{"compound": "Σ31 (7-32)[11-2] symmetric tilt grain boundary in fcc Rh", "method": "LAK + Landauer transport", "remark": "the same calculation in r2SCAN missed its lab check", "RA product [fΩ m²]": 0.324, "mean electron reflectivity [%]": 43.4, "Landauer conductance per unit area [×10¹⁵ S/m²]": 1.342}
{"compound": "Σ83 (119)[1-10] symmetric tilt grain boundary in fcc Cu", "method": "LAK + Landauer transport", "remark": "the same calculation in r2SCAN missed its lab check; may depend on the cell's size", "RA product [fΩ m²]": 0.112, "mean electron reflectivity [%]": 11.2, "Landauer conductance per unit area [×10¹⁵ S/m²]": 0.9925}
{"compound": "Σ3 (11-1)/(-1-15)[1-10] asymmetric tilt grain boundary in rock-salt TiN", "method": "PBEsol + Landauer transport", "remark": "the same calculation in r2SCAN missed its lab check on pure metals' clean boundaries; a lower structure may exist", "RA product [fΩ m²]": 1.83, "average probability that an electron coming from the (11-1) grain is reflected [%]": 71.2, "average probability that an electron coming from the (-1-15) grain is reflected [%]": 67.7, "Landauer conductance per unit area [×10¹⁵ S/m²]": 0.3805}
{"compound": "asymmetric 51.7° grain boundary (6 -8 5)/(2 0 -1) (Σ25) in bcc Mo", "method": "PBEsol + Landauer transport", "remark": "the same calculation in r2SCAN missed its lab check", "RA product [fΩ m²]": 0.912, "mean electron reflectivity [%]": 53.1, "Landauer conductance per unit area [×10¹⁵ S/m²]": 0.5827}
{"compound": "Σ3 (110) twist grain boundary in bcc W", "method": "r²SCAN + Landauer transport", "remark": "this method missed its lab check; may not be converged", "RA product [fΩ m²]": 1.48, "mean electron reflectivity [%]": 54.4, "Landauer conductance per unit area [×10¹⁵ S/m²]": 0.3669}
{"compound": "Σ99 (557)[1-10] symmetric tilt grain boundary in fcc Ir", "method": "PBEsol + spin-orbit coupling + Landauer transport", "remark": "the same calculation in r2SCAN missed its lab check; a lower structure may exist; may not be converged", "RA product [fΩ m²]": 0.594, "mean electron reflectivity [%]": 52.3, "Landauer conductance per unit area [×10¹⁵ S/m²]": 0.8809}
{"compound": "Al-substituted Σ27 (1 -4 1)/(-11 -4 5) asymmetric boundary (Ru site, θ = 35.4°) of CsCl-type RuAl", "system": "energetically preferred among the arrangements tried, N_antisite/A = 7.06 nm⁻²", "method": "PBEsol + Landauer transport", "remark": "the same calculation in r2SCAN missed its lab check on pure metals' clean boundaries; a lower structure may exist; may depend on the cell's size", "RA product [fΩ m²]": 2.70, "average probability that an electron coming from the (1 -4 1) grain is reflected [%]": 78.0, "average probability that an electron coming from the (-11 -4 5) grain is reflected [%]": 78.6, "Landauer conductance per unit area [×10¹⁵ S/m²]": 0.2901}
{"compound": "CsCl-type RhAl(110) / CsCl-type IrAl(110) junction", "system": "listed bottom to top, strain ≤ 0.3%, close-packed rows parallel", "method": "PBEsol + spin-orbit coupling + Landauer transport", "remark": "the same calculation in r2SCAN missed its lab check on sharp joins of pure metals; an idealized interface", "RA product [fΩ m²]": 1.78, "average electron backscattering probability at the interface for incidence from the lower RhAl [%]": 47.1, "mean electron reflection probability for incidence from the upper IrAl [%]": 30.3, "Landauer conductance per unit area [×10¹⁵ S/m²]": 0.2177}
{"compound": "(-4 -3 5)/(-1 0 1) asymmetric boundary (misorientation angle 37°) in CuAl2 (θ)", "method": "LAK + Landauer transport", "remark": "the same calculation in r2SCAN missed its lab check on pure metals' clean boundaries; a lower structure may exist; a form of nearly equal energy has another resistance", "RA product [fΩ m²]": 0.666, "average probability that an electron coming from the (-4 -3 5) grain is reflected [%]": 38.9, "average probability that an electron coming from the (-1 0 1) grain is reflected [%]": 39.2, "Landauer conductance per unit area [×10¹⁵ S/m²]": 0.5859}
{"compound": "the Σ3 (55-7)/(-1-13)[1-10] asymmetric tilt grain boundary in fcc Al", "method": "LAK + Landauer transport", "remark": "the same calculation in r2SCAN missed its lab check; a lower structure may exist", "RA product [fΩ m²]": 0.274, "average probability that an electron coming from the (55-7) grain is reflected [%]": 26.7, "average probability that an electron coming from the (-1-13) grain is reflected [%]": 28.6, "Landauer conductance per unit area [×10¹⁵ S/m²]": 1.009}
{"compound": "the bcc W(110) / B20 CoSi(001) junction", "system": "listed from the bottom up, matched at 8:3 surface cells, strained by up to 1.9%, each crystal's close-packed rows turned from the last one's by 10°", "method": "LDA + Landauer transport", "remark": "the same calculation in r2SCAN missed its lab check on sharp joins of pure metals; an idealized interface; sensitive to the cell, as the crystal has few channels; its magnetic state is unsure", "RA product [fΩ m²]": 20.0, "R̄ (incident from bottom W) [%]": 95.9, "mean electron reflection probability for incidence from the upper CoSi [%]": 52.4, "Landauer conductance per unit area [×10¹⁵ S/m²]": 0.03715}
{"compound": "asymmetric grain boundary in MnP-type NiSi with boundary planes (1 0 0) and (3 -2 6) and a misorientation angle of 77°", "method": "PBEsol + Landauer transport", "remark": "the same calculation in r2SCAN missed its lab check on pure metals' clean boundaries; a form of nearly equal energy has another resistance; may not be converged", "RA product [fΩ m²]": 2.25, "average probability that an electron coming from the (1 0 0) grain is reflected [%]": 60.2, "average probability that an electron coming from the (3 -2 6) grain is reflected [%]": 55.7, "Landauer conductance per unit area [×10¹⁵ S/m²]": 0.2574}
{"compound": "bcc Mo(110) / Ir2Si-terminated MnP-type IrSi(101) junction", "system": "from bottom to top, 15:4 cell coincidence, strain no more than 2.7%, close-packed rows aligned", "method": "LAK + Landauer transport", "remark": "the same calculation in r2SCAN missed its lab check on sharp joins of pure metals; an idealized interface; may not be converged; a lower structure may exist", "RA product [fΩ m²]": 4.75, "R̄ (incident from bottom Mo) [%]": 87.8, "mean electron reflection probability for incidence from the upper IrSi [%]": 40.2, "Landauer conductance per unit area [×10¹⁵ S/m²]": 0.1348}
{"compound": "bcc-Mo(110)/MoO2/bcc-Mo(110) with a roughly 14 Å melt-quenched MoO2 layer", "system": "lowest total energy among 3 small samples, stack order bottom → top, close-packed rows aligned parallel", "method": "r²SCAN + Landauer transport", "remark": "this method missed its lab check on sharp joins of pure metals; a learned potential made the glass", "RA product [fΩ m²]": 57.0, "mean electron reflectivity [%]": 98.5, "Landauer conductance per unit area [×10¹⁵ S/m²]": 0.01727}
{"compound": "CsCl-type RuAl(110) / about 10 Å of melt-quenched TaN / CsCl-type RuAl(110) junction", "system": "lowest total energy among 3 small samples, stack order bottom → top, close-packed rows aligned parallel", "method": "PBEsol + Landauer transport", "remark": "the same calculation in r2SCAN missed its lab check on sharp joins of pure metals; a learned potential made the glass", "RA product [fΩ m²]": 5.34, "mean electron reflectivity [%]": 87.9, "Landauer conductance per unit area [×10¹⁵ S/m²]": 0.1647}
{"compound": "asymmetric 88° GB with boundary planes (9 2 -1) and (-4 3 -19) in MoSi2 with the C11b structure", "method": "r²SCAN + Landauer transport", "remark": "this method missed its lab check on pure metals' clean boundaries; a form of nearly equal energy has another resistance; sensitive to the cell, as the crystal has few channels", "RA product [fΩ m²]": 22.6, "average probability that an electron coming from the (9 2 -1) grain is reflected [%]": 70.7, "average probability that an electron coming from the (-4 3 -19) grain is reflected [%]": 76.2, "Landauer conductance per unit area [×10¹⁵ S/m²]": 0.03255}